Computed values

Compound  Symmetry  System  Theory  Calculated band gap in LDA [eV]
IrBe2  Cmcm  compare: elements  DFT-LDA  0.00